r2SCAN run on YHf2Ga9 [P4/mmm] finished: shear modulus G = 39 GPa, modulus of elasticity in tension = 103 GPa
r2SCAN run on ordered Hf1.5Zr0.5N [Pm] finished: shear modulus G = 112 GPa, modulus of elasticity in tension = 281 GPa
r2SCAN run on CaCdSSe [P3m1] finished: shear modulus G = 12 GPa, modulus of elasticity in tension = 32 GPa
r2SCAN run on S2Zr5 [C2/c] finished: shear modulus G = 47 GPa, modulus of elasticity in tension = 124 GPa
r2SCAN run on tin disulfide [I-42d] finished: shear modulus G = 8 GPa, modulus of elasticity in tension = 21 GPa
r2SCAN run on ScTe4Y2 [C2/m] finished: shear modulus G = 27 GPa, modulus of elasticity in tension = 67 GPa
r2SCAN+rVV10 run on Sc2Te [Pnma] finished: shear modulus G = 44 GPa, modulus of elasticity in tension = 110 GPa
r2SCAN run on AlCr5V6 [Immm] finished: shear modulus G = 59 GPa, modulus of elasticity in tension = 154 GPa
r2SCAN+rVV10 run on PrS3Sm [Pnma] finished: shear modulus G = 42 GPa, modulus of elasticity in tension = 108 GPa
r2SCAN run on Cu2O11Ta4 [C2/c] finished: shear modulus G = 62 GPa, modulus of elasticity in tension = 170 GPa
r2SCAN+rVV10 run on CaCuFSe [P4/nmm] finished: shear modulus G = 36 GPa, modulus of elasticity in tension = 95 GPa
r2SCAN run on Mo7Tc [Im-3m] finished: shear modulus G = 130 GPa, modulus of elasticity in tension = 338 GPa
r2SCAN+rVV10 run on Ru2SeS3 [R-3] finished: shear modulus G = 122 GPa, modulus of elasticity in tension = 299 GPa
r2SCAN+rVV10 run on Cu2ZrTe3 [C2/m] finished: shear modulus G = 26 GPa, modulus of elasticity in tension = 65 GPa
r2SCAN run on AgBiSr [P63/mmc] finished: shear modulus G = 25 GPa, modulus of elasticity in tension = 63 GPa
r2SCAN run on L12 Fe3Ga finished: shear modulus G = 60 GPa, modulus of elasticity in tension = 161 GPa
r2SCAN+rVV10 run on Bi2Cs3LaO6 [P-3m1] finished: shear modulus G = 20 GPa, modulus of elasticity in tension = 50 GPa
r2SCAN+rVV10 run on Ruddlesden-Popper Sr2TiO4 [I4/mmm] finished: shear modulus G = 84 GPa, modulus of elasticity in tension = 212 GPa
r2SCAN run on CaPd2Si [Pnma] finished: shear modulus G = 42 GPa, modulus of elasticity in tension = 111 GPa
r2SCAN run on Os2Si2Y [I4/mmm] finished: shear modulus G = 92 GPa, modulus of elasticity in tension = 236 GPa
r2SCAN run on LiCa4In3 [Im-3m] finished: shear modulus G = 25 GPa, modulus of elasticity in tension = 60 GPa
r2SCAN run on InNi3 [P63/mmc] finished: shear modulus G = 65 GPa, modulus of elasticity in tension = 173 GPa
r2SCAN run on CsCl-type ruthenium monosilicide [Pm-3m] finished: shear modulus G = 122 GPa, modulus of elasticity in tension = 321 GPa
r2SCAN+rVV10 run on As2Cu3Na [C2/m] finished: shear modulus G = 29 GPa, modulus of elasticity in tension = 78 GPa
r2SCAN run on calcium manganite [Pnma] finished: shear modulus G = 114 GPa, modulus of elasticity in tension = 288 GPa
r2SCAN run on ordered TiSn0.5Si1.5 [C2221] finished: shear modulus G = 91 GPa, modulus of elasticity in tension = 220 GPa
r2SCAN run on LN-type zinc metastannate finished: shear modulus G = 84 GPa, modulus of elasticity in tension = 221 GPa
r2SCAN+rVV10 run on Mg7Au2In [I4/mmm] finished: shear modulus G = 29 GPa, modulus of elasticity in tension = 74 GPa
r2SCAN+rVV10 run on Ca2In2Se5 [P-3m1] finished: shear modulus G = 15 GPa, modulus of elasticity in tension = 39 GPa
r2SCAN run on hexagonal nickel nitride finished: shear modulus G = 79 GPa, modulus of elasticity in tension = 213 GPa
r2SCAN run on As3Si3Ti10 [P-62m] finished: shear modulus G = 74 GPa, modulus of elasticity in tension = 188 GPa
r2SCAN+rVV10 run on Sc2BC2 [I4/mmm] finished: shear modulus G = 79 GPa, modulus of elasticity in tension = 202 GPa